Computed values

Calculations on amorphous SiO2/predominantly crystalline HfO2 with an oxide layer of 50% boron and 50% scandium with DFT (r2SCAN) (remark: a learned potential made the glass) yield a threshold voltage shift of -0.208 V, a thickness added by the inserted layer of 2.152 Å and an energy relative to the crystalline oxide, normalised per cation of 0.200 eV. Calculations on amorphous SiO2/largely crystalline HfO2 with an oxide layer of 75% Ca and 25% Li with DFT (r2SCAN) (remark: a learned potential made the glass) yield a threshold voltage shift of -0.834 V, a thickness added by the inserted layer of 1.704 Å and an energy relative to the crystalline oxide, normalised per cation of -0.710 eV. Calculations on amorphous SiO2/predominantly crystalline HfO2 with an oxide layer of 75% indium and 25% vanadium with DFT (r2SCAN) (remark: a learned potential made the glass) yield a threshold voltage shift of -0.093 V, a thickness added by the inserted layer of 2.699 Å and an energy relative to the crystalline oxide, normalised per cation of 0.250 eV. Calculations on amorphous SiO2/predominantly crystalline HfO2 with an oxide layer of 75% thulium and 25% carbon with DFT (r2SCAN) (remark: a learned potential made the glass) yield a threshold voltage shift of -0.318 V, a thickness added by the inserted layer of 2.791 Å and an energy relative to the crystalline oxide, normalised per cation of 0.165 eV. With DFT (r2SCAN), we obtain for amorphous SiO2/predominantly crystalline HfO2 with an oxide layer of 75% boron and 25% gallium (remark: a learned potential made the glass) a threshold voltage shift of 0.026 V, a thickness added by the inserted layer of 2.164 Å and an energy relative to the crystalline oxide, normalised per cation of 0.188 eV. Calculations on amorphous SiO2/predominantly crystalline HfO2 with an oxide layer of 75% protactinium and 25% gallium with DFT (r2SCAN) (remark: a learned potential made the glass) yield a threshold voltage shift of -0.136 V, a thickness added by the inserted layer of 3.018 Å and an energy relative to the crystalline oxide, normalised per cation of 0.242 eV. Calculations on amorphous SiO2/predominantly crystalline HfO2 with an oxide layer of 75% barium and 25% niobium with DFT (r2SCAN) (remark: a learned potential made the glass) yield a threshold voltage shift of -1.180 V, a thickness added by the inserted layer of 3.149 Å and an energy relative to the crystalline oxide, normalised per cation of -1.322 eV. With DFT (r2SCAN), we obtain for an a-SiO2/mostly crystalline HfO2 interface with a layer of Dy oxide at a coverage of 10.9×10¹⁴ cations/cm² (remark: a learned potential made the glass; this method failed its lab check) a threshold voltage shift of -0.648 V, a thickness added by the inserted layer of 3.798 Å and an energy relative to the crystalline oxide, normalised per cation of 0.009 eV. With DFT (r2SCAN), we obtain for amorphous SiO2/largely crystalline HfO2 with an oxide layer of 50% Be and 50% Nb, at 10.9×10¹⁴ cations/cm² (remark: a learned potential made the glass; this method failed its lab check) a threshold voltage shift of -0.128 V, a thickness added by the inserted layer of 3.332 Å and an energy relative to the crystalline oxide, normalised per cation of 0.252 eV. With DFT (r2SCAN), we obtain for amorphous SiO2/predominantly crystalline HfO2 with an oxide layer of 75% tantalum and 25% beryllium (remark: a learned potential made the glass) a threshold voltage shift of -0.051 V, a thickness added by the inserted layer of 2.752 Å and an energy relative to the crystalline oxide, normalised per cation of 0.274 eV. With DFT (r2SCAN), we obtain for amorphous SiO2/predominantly crystalline HfO2 with an oxide layer of 75% barium and 25% yttrium (remark: a learned potential made the glass) a threshold voltage shift of -1.220 V, a thickness added by the inserted layer of 2.956 Å and an energy relative to the crystalline oxide, normalised per cation of -1.120 eV. Calculations on amorphous SiO2/predominantly crystalline HfO2 with an oxide layer of 50% aluminum and 50% tantalum with DFT (r2SCAN) (remark: a learned potential made the glass) yield a threshold voltage shift of 0.101 V, a thickness added by the inserted layer of 2.634 Å and an energy relative to the crystalline oxide, normalised per cation of 0.337 eV.